Crystal	System	Theory	Remark	Ea relative to separately adsorbed reactants [eV]
reaction Rh(EtCp)(cod)* + O* → Rh(cyclo[CH2CH2CHCHCH2CHCHCH])(EtCp)* + OH* on Rh(100)	cod: 1,5-cyclooctadiene	RPBE//rev-vdW-DF2	an adsorbed state has a lower form, perhaps behind a barrier; a lower path, on which other bonds change too, may exist	1.69